{"compound": "monoclinic SrCa5Pt3Li3", "space_group": "#8", "method": "LDA", "theoretical band gap [eV]": 0.0}